| Crystal | System | Functional | Lowest Hirshfeld spin population on one dimethylamido ligand | Highest Hirshfeld spin population on one dimethylamido ligand |
|---|---|---|---|---|
| gaseous Hf(MeCp)(NMe2)2 | name: bis(dimethylamido)(methylcyclopentadienyl)hafnium | ωB97X-D3(BJ) | 0.02 | 0.03 |
| gaseous SiCl(NMe2)2 | name: chlorobis(dimethylamido)silicon | ωB97X-D3(BJ) | 0.10 | 0.14 |
| gaseous TiF2(NMe2)2⁺ | doublet, cation of: bis(dimethylamido)difluorotitanium | ωB97X-D3(BJ) | 0.33 | 0.84 |
| gaseous InH(NMe2)2⁺ | doublet, cation of: bis(dimethylamido)hydridoindium | ωB97X-D3(BJ) | 0.02 | 0.97 |